We ran DFT-LDA on a CuInP2S6-type monolayer of CuGaP2S6 at the transition state of uniform polarization reversal (the polar form is taken with its dipole pointing up, doped by two symmetric gates, carriers at 300 K, atoms held fixed) (remark: not checked against measurements) and found that its electronic free energy relative to its polar form with 10×10¹³ holes per cm² is -2.29 meV per 10-atom cell, its electronic free energy relative to its polar form with 3×10¹³ holes per cm² is 109.64 meV per 10-atom cell, its electronic free energy relative to its polar form with 1×10¹³ holes per cm² is 146.30 meV per 10-atom cell, its electronic free energy relative to its polar form with no carriers is 165.48 meV per 10-atom cell, its electronic free energy relative to its polar form with 1×10¹³ electrons per cm² is 162.09 meV per 10-atom cell and its electronic free energy relative to its polar form with 3×10¹³ electrons per cm² is 153.68 meV per 10-atom cell.

When a Zn atom (bonded to 4 O; 3.07 Å from the defect) at an O vacancy holding one H (charge -1; as H on metal; the missing O was bonded to 4 Zn; nearest metals Zn at 1.6 Å, Zn at 1.8 Å, Zn at 2.1 Å, Zn at 2.3 Å and Zn at 3.1 Å) in amorphous Ga-Zn oxide (Ga:Zn = 1:5) is calculated with LAK on r2SCAN geometries (remark: such values missed their lab check; a learned potential made the glass; it may ionize in a larger cell; metals trap two of the electrons, and in HSE06 such forms are almost never as stable as charge +1), the ⁶⁷Zn C_Q is 29.7 MHz.

We ran HSE06+D3(BJ) on an O vacancy near the interface of amorphous Al2O3 on monolayer MoS2 (2.1 Å into the amorphous Al2O3 from interface 1, at a site bonded to 3 Al) (remark: one site in one model) and found that its total spin magnetic moment (q = +2) is 0.00 μB and its shortest Al–Al internuclear distance across the vacancy with defect charge q = +2 is 4.26 Å.

When a substitutional Mg atom complexed with a substitutional S atom (MgC–SC) in cubic C (carbon) (space group Fd$\bar{3}$m, no. 227) (minimum-energy configuration at every charge state) is calculated with r2SCAN meta-GGA, the Ω$_{rel}$ for q = +1 with E$_{F}$ at the valence-band maximum is 15.8 Å3, the Ω$_{rel}$ for q = +1 with E$_{F}$ at the conduction-band minimum is 16.6 Å3, the gradient of formation energy against tensile biaxial strain, (001) plane, charge +1, p-type limit (E$_{F}$ at VBM) is -795 meV/%, the minimum ∂E$_{form}$/∂ε over orientations, uniaxial tension along [110] with lateral relaxation, charge state +1, Fermi level at E$_{v}$ is -532 meV/% and the strain coefficient of the formation energy (tension positive) for uniaxial loading along [110] with free lateral relaxation, most positive over orientations, charge +1, Fermi level at E$_{V}$ is -253 meV/%.

We ran HSE06 hybrid DFT on near-interfacial V_N (O added) in Si$_{3}$N$_{4}$/Si(001) (within non-crystalline Si$_{3}$N$_{4}$, 0.3 Å from interface no. 1) (remark: one site in one model; shallow levels aren't counted; the defect moves or rebonds away from this site; includes a wider rearrangement of the stack; its depth differs with its charge) and found that its thermodynamically stable charge state across the entire band gap of Si is 1 e.

We ran ωB97M-V with measured sublimation enthalpies and rev-vdW-DF2's formation energy of the solid on the reaction 5 MoOCl4(g) + 26 SiH2I2(g) → Mo5Si3(s) + 5 SiCl4(g) + 13 SiI4(g) + 5 SiO(g) + 26 H2(g) (remark: this method missed its lab check) and found that its enthalpy of reaction at 298 K is -18.77 eV.

When an H atom (neighbours Zn at 1.72 Å (which has 3 O), Zn at 1.79 Å (3 O); nearest O at 2.59 and 2.70 Å) at an O vacancy holding one H (charge 0; as H on metal; the missing O was bonded to 1 In, 1 Ga and 2 Zn; nearest metals Ga at 1.6 Å, In at 2.0 Å, Zn at 2.6 Å, Zn at 2.7 Å and Zn at 2.7 Å) in amorphous oxide with a metal composition of In:Ga:Zn = 5:1:6 is calculated with LAK on r2SCAN geometries (remark: not checked against measurements; a learned potential made the glass; it may ionize in a larger cell; this form is never the stable one in HSE06), the isotropic hyperfine coupling a$_{iso}$(¹H) is 103 MHz, the smallest-magnitude eigenvalue of the ¹H hyperfine matrix is 98.0 MHz, the principal ¹H hyperfine coupling constant of intermediate magnitude is 100 MHz and the ¹H hyperfine coupling tensor principal component (largest in magnitude) is 110 MHz.

When a C substitutional on Si complexed with a Hf substitutional on Si (CSi–HfSi) in beta-trisilicon tetranitride (charge -3, spin 1/2, about C1 symmetry, nucleus: Hf with 5 N at 2.03 to 2.32 Å, part of the defect, 3.17 Å from the atom with the most spin) is calculated with PBEsol on HSE06 geometries, the N↑ − N↓ in the atom's Voronoi cell is 0.077 electrons.

We ran r2SCAN meta-GGA on an O atom (bonded to 2 In and 1 Ga at 1.86 to 2.10 Å) in amorphous oxide with a metal composition of In:Ga:Zn = 2:1:2 (defect-free, melt-quenched sample 7) (remark: such values missed their lab check; a learned potential made the glass) and found that its ¹⁷O C_Q is 6.06 MHz and its asymmetry η$_{Q}$ of the quadrupole coupling tensor is 0.36.

We ran transition-state theory on HSE06-D3(BJ)//r2SCAN+rVV10 on the reaction O-H* + AlCl3 → O-AlCl2* + HCl (first ligand exchange) on amorphous Ta$_{2}$O$_{5}$ with 4.7 OH groups per square nanometer (1.27 nm² simulation cell) (remark: r2SCAN+rVV10 missed its lab check on barriers; a higher saddle may lie on the way; one patch of a glass that a learned potential made; other bonds change too) and found that its log10(k/s⁻¹) from the adsorbed state at 100 °C is -2.1, its log10(k/s⁻¹) from the adsorbed state at 200 °C is 1.1, its log10(k/s⁻¹) from the adsorbed state at 300 °C is 3.2 and its log10(k/s⁻¹) from the adsorbed state at 400 °C is 4.7.

When the band of the Ge-H stretch of GeH bonded to three Ge (2 modes per cell) beside the reacting site before the step Si2H6(g) → Si2H5* + H* (at two bonded surface atoms (bare Ge and bare Ge)) on otherwise H-passivated (110) surface of Ge (slab model with a cell area of 1.4 nm²) is calculated with r2SCAN+rVV10, the mean length of the bonds involved in the stretch is 1.547 Å and the longitudinal Cartesian force constant between the bonded atoms is 14.5 eV/Å².

We ran DFT (PBEsol) on defective rutile TiO$_{2}$ with 4 Ti substituted by V and 1 additional Ti atom removed in a cell of 16 formula units (lowest-energy ordering found, stress-free lattice, symmetry C2, ideal rutile axes chosen so that a ≤ b, single domain, mechanically clamped response at 0 K) (remark: the same calculation in r2SCAN+rVV10 missed its lab check; functionals disagree on how polar it is; seems to include a switch that may be irreversible; the cell is polar, so this may be a frozen ferroelectric's response; undoped rutile TiO2 comes out much too soft) and found that its b-axis relative permittivity between −1 and +1 MV/cm is 242, its induced dipole moment per unit volume along b at 1 MV/cm (dielectrically stiffer sense) is 14.51 μC cm⁻², its b-axis energy storage density (ESD) at 1 MV/cm in the stiffer sense is 6.15 J/cm³, its field-induced polarization at 1 MV/cm along b in the softer sense is 28.20 μC cm⁻² and its W$_{st}$ (1 MV/cm, E ∥ b, softer sense) is 6.15 J/cm³.